Calculated properties

crystal; functional; expected number of nuclear memories per defect
NV defect (q = −1) in 3C-SiC with strain components of +2%, +2% and +2% and isotopic fractions of 2.7% carbon-13 and 7% silicon-29; r²SCAN hyperfine tensors; 1.42
NV⁻ center in diamond with one Si atom at a side site under (−1, −1, 0)% strain and with isotopic abundances of 0.56% ¹³C and 10% ²⁹Si; r²SCAN hyperfine tensors; 0.299
NV⁻ center with Sn at a back site in 3C-SiC with 2.48% ¹³C and 1.8% ²⁹Si; r²SCAN hyperfine tensors; 0.535